DFT results

diffusion of the interstitial B along the (103)[010] symmetric tilt grain boundary in C11b WSi2 was studied in RPBE (remark: not checked against measurements), where its segregation energy of the defect from the WSi2 lattice interior (negative = trapped at the boundary) equals -1.63 eV.